triclinic MoW2Te4 (space group P-1, #2)
functional: HSE06
computed band gap: 0.00 eV

monoclinic HfGa5ZnN7 (space group Cm, #8)
functional: r2SCAN
formation energy: -0.73 eV atom⁻¹

HfTiIr2 (space group P4/mmm)
functional: r2SCAN
rigidity modulus: 82 GPa
Young's modulus E: 219 GPa

monoclinic Tm11Sb2Te20 (space group P2/m, #10)
functional: r2SCAN
remark: 4f moments left out
net magnetization: 0.00 μB per atom

Ir2Ga (space group P4/mmm)
functional: r2SCAN
net magnetization: 0.00 μB per atom

(10-11) hexagonal molybdenum phosphide surface
functional: RPBE
RPBE molecular adsorption energy of N2: -0.57 eV

MgWO4 (space group C2/m), interstitial Cl
functional: r²SCAN, against HSE06's band edges
donor ionisation energy (EC − ED): 4.07 eV
acceptor ionization energy ΔEA from the valence band edge: 1.80 eV
depth ΔE of the deepest defect level from the closer of Ec and Ev: 1.80 eV

orthorhombic TiK4SiAs4 (space group I222, #23)
functional: r²SCAN+rVV10
volume: 29.2 Å³/atom